First-principles data

[MACE-MPA-0 (machine-learned potential)] Zr2RhCo (Cmcm): bulk modulus = 134 GPa
[hybrid DFT (HSE06)] ordered Mo1.5W1.5Si (#155): bulk modulus = 293 GPa